{"formula": "RhSn2", "sg": "I4/mcm", "case": "+2% biaxial strain in the (001) plane, other dimensions held", "xc": "WC", "electronic DOS in a window of about ±0.2 eV centered on the Fermi energy [states/eV per atom]": 0.423}
{"formula": "Ga2MgTi", "sg": "#123", "case": "-0.8% uniaxial strain along [001]", "xc": "MS2", "electronic DOS in a window of about ±0.2 eV centered on the Fermi energy [states/eV per atom]": 0.360, "⟨v_F⟩ [10⁵ m/s]": 5.567, "total energy per atom referenced to zero strain [meV/atom]": 0.613, "uniaxial stress (tension positive) [GPa]": -1.189}
{"formula": "Sc2HfCu", "sg": "P4/mmm", "case": "-1% uniaxial strain along [001]", "xc": "BEEF-vdW", "electronic DOS in a window of about ±0.2 eV centered on the Fermi energy [states/eV per atom]": 1.116, "⟨v_F⟩ [10⁵ m/s]": 2.555, "total energy per atom referenced to zero strain [meV/atom]": 0.497, "uniaxial stress (tension positive) [GPa]": -0.749}
{"formula": "C2Hf3N2Ti", "sg": "#99", "xc": "r2SCAN+SOC", "electronic DOS in a window of about ±0.2 eV centered on the Fermi energy [states/eV per atom]": 0.235}
{"formula": "MoPdZr2", "sg": "#123", "xc": "PBEsol", "electronic DOS in a window of about ±0.2 eV centered on the Fermi energy [states/eV per atom]": 0.651, "⟨v_F⟩ [10⁵ m/s]": 3.780, "arithmetic mean of the Voigt and Reuss shear moduli [GPa]": 51.05, "polycrystalline Young's modulus (Hill) [GPa]": 138.3, "elastic tensor component C11 [GPa]": 251.7, "elastic tensor component C12 [GPa]": 126.0}
{"formula": "Ag2CTi2", "sg": "#166", "xc": "HSE06", "electronic DOS in a window of about ±0.2 eV centered on the Fermi energy [states/eV per atom]": 0.298}
{"formula": "InMgPdRu", "sg": "#216", "case": "-1.6% biaxial strain in the (111) plane", "xc": "LDA", "electronic DOS in a window of about ±0.2 eV centered on the Fermi energy [states/eV per atom]": 0.392, "⟨v_F⟩ [10⁵ m/s]": 5.798, "total energy per atom referenced to zero strain [meV/atom]": 8.547, "mean in-plane stress σ_∥ (positive = tensile) [GPa]": -5.495}
{"formula": "AsDy2O2", "sg": "#139", "xc": "mBEEF", "electronic DOS in a window of about ±0.2 eV centered on the Fermi energy [states/eV per atom]": 0.567, "spin polarization near E_F [%]": -73.37, "maximum local spin moment [μB]": 4.630}